Simulation summary

Task: estimate the DFT-LDA result for wurtzite GaN with Sr on 8.33% of the cation sites and Hf on 8.33% of the cation sites (stress-free, one quasi-random Ga40Sr4Hf4N48 cell) (remark: not checked against measurements).
Answer: lattice parameter a 3.250 Å and unit-cell dimension along the c axis 5.214 Å

Task: estimate the PBEsol ΔSCF on r2SCAN+rVV10 geometries result for an S atom (bonded to 2 H, and to Ge of the surface) of intact adsorbed H2S on clean Ge(100)-p(2×2) with buckled dimers (surface coverage 0.78 nm⁻²) (remark: its lab check passed, but had no case like this; less sure, as electrons probably drifted into a level that the hole pulls down).
Answer: E_B(S 2p3/2) (adsorbate-free surface E_vac = 0, calibrated to one experimental line) 169.05 eV